Computed values

clean wz-ZnO(10-10) surface, ordered monolayer of the phosphonic acid C12H24F3O3P (R-PO(OH)2 → RPO3H* + H*, R = 12,12,12-trifluorododecyl, H* on a surface anion), packing density 2.98 molecules/nm², 1 per supercell by rev-vdW-DF2 (remark: this kind of calculation missed its lab check; such tilts were far too large) → tail-group tilt (from surface normal) 54 °
Rh(111) (clean surface), ordered monolayer of the phosphonic acid C11H25O3P (R-PO(OH)2 → RPO3H* + ½ H2, R = undecyl), packing density 3.22 molecules/nm², 1 per supercell by rev-vdW-DF2 (remark: this kind of calculation missed its lab check; such tilts were far too large) → tail-group tilt (from surface normal) 53 °